DFT results

With r²SCAN on HSE06 geometries, we obtain for the complex formed by zirconium at the aluminum position and the aluminum vacancy in AlN (charge +1, spin 3/2, about Cs symmetry, nucleus: Al with 4 N at 1.85 to 1.89 Å, 3.83 Å from the atom with the most spin, mean of 2 alike) (remark: the ground state is unsure; the isotropic part lacks core polarization) an isotropic ²⁷Al hyperfine coupling a of -8.79 MHz and an axial ²⁷Al hyperfine coupling b (A∥ = a + 2b) of 0.42 MHz.